DFT results

Within MACE-MPA-0 (machine-learned potential), Mg2PbZnS4 (P3m1) is found to have an elastic stiffness coefficient c11 of 68.07 GPa, an elastic stiffness coefficient c12 of 36.23 GPa, an elastic stiffness coefficient c13 of 29.30 GPa, an elastic stiffness coefficient c33 of 86.76 GPa and an elastic stiffness coefficient c44 of -23.61 GPa. AgCo2SbTe4 (I-42m) was studied in SevenNet-l3i5 (machine-learned potential), where its elastic stiffness coefficient c11 equals 46.37 GPa, its elastic stiffness coefficient c12 equals 37.94 GPa, its elastic stiffness coefficient c13 equals 45.30 GPa, its elastic stiffness coefficient c33 equals 63.04 GPa and its elastic stiffness coefficient c44 equals -36.14 GPa. Within PET-OMat-S (machine-learned potential), InNaS (R-3m) is found to have an elastic stiffness coefficient c11 of -25.11 GPa, an elastic stiffness coefficient c12 of 41.43 GPa, an elastic stiffness coefficient c13 of 12.83 GPa, an elastic stiffness coefficient c33 of 75.06 GPa and an elastic stiffness coefficient c44 of -2.74 GPa. Within SevenNet-0 (machine-learned potential), AuAg2Sn3 (P63/mmc) is found to have an elastic stiffness coefficient c11 of 71.60 GPa, an elastic stiffness coefficient c12 of 72.92 GPa, an elastic stiffness coefficient c13 of 61.75 GPa, an elastic stiffness coefficient c33 of 107.7 GPa and an elastic stiffness coefficient c44 of 16.78 GPa. Within PET-OMat-S (machine-learned potential), Ca2Ni4AgSb3 (P-4m2) is found to have an elastic stiffness coefficient c11 of 124.5 GPa, an elastic stiffness coefficient c12 of 43.45 GPa, an elastic stiffness coefficient c13 of 76.39 GPa, an elastic stiffness coefficient c33 of 122.8 GPa and an elastic stiffness coefficient c44 of -34.67 GPa. B1 chromium monocarbide was studied in DFT (PBEsol), where its elastic stiffness coefficient c11 equals 575.8 GPa, its elastic stiffness coefficient c12 equals 112.4 GPa, its elastic stiffness coefficient c44 equals 98.52 GPa, its polycrystalline Poisson's ratio ν (Hill average) equals 0.277, its speed of sound (longitudinal, polycrystalline) equals 8.377 km s⁻¹ and its transverse elastic wave velocity in the polycrystal equals 4.653 km s⁻¹. Sn5S2Se2Te (R3m) was studied in PET-OMat-S (machine-learned potential), where its elastic stiffness coefficient c11 equals 67.95 GPa, its elastic stiffness coefficient c12 equals 23.76 GPa, its elastic stiffness coefficient c13 equals 26.41 GPa, its elastic stiffness coefficient c33 equals 31.70 GPa and its elastic stiffness coefficient c44 equals -8.25 GPa. Within MACE-MPA-0 (machine-learned potential), Ta4NbGa3 (I4/mmm) is found to have an elastic stiffness coefficient c11 of 169.6 GPa, an elastic stiffness coefficient c12 of 208.9 GPa, an elastic stiffness coefficient c13 of 140.4 GPa, an elastic stiffness coefficient c33 of 221.2 GPa and an elastic stiffness coefficient c44 of 75.76 GPa.